At the PBEsol level, AgGeSiP₃ (space group P1, no. 1) shows an average volume per atom of 19.8 Å³ per atom.